Simulation summary

Task: estimate the r2SCAN result for W2NiPt3 (space group Pmm2).
Answer: net magnetization 0.00 Bohr magnetons per atom